First-principles data

DFT-PBEsol predicts that Cr3Co in Immm has an average volume per atom of 10.9 Å³ per atom. PET-OMat-S (machine-learned potential) predicts that Cu4Zn2Sn2SeS3Te4 in Cm has an average volume per atom of 25.1 Å³ per atom.